crystal	space group	case	functional	density of states within about 0.2 eV of the Fermi energy [states/eV per atom]
(110)-oriented Sc4AgZn5 surface	P4/mmm	4.6 Å film	PBEsol	1.060